Computed values

## ordered TlCl₀.₅I₀.₅ (space group R3̄m)
MACE-MPA-0 (machine-learned potential) results
atomic volume: 39.7 Å³ per atom

## HfO₆Si₂ (space group C222)
DFT (PBEsol) results
atomic volume: 17.0 Å³ per atom

## titanium zirconium nitride TiZr₅N₆ (space group C2/m)
DFT (LDA) results
atomic volume: 11.3 Å³ per atom

## ordered Cd₀.₂Zn₀.₈S (space group P3m1), +1% biaxial strain in the (0001) plane
SevenNet-l3i5+D3(BJ) (machine-learned potential) results
atomic volume: 20.8 Å³ per atom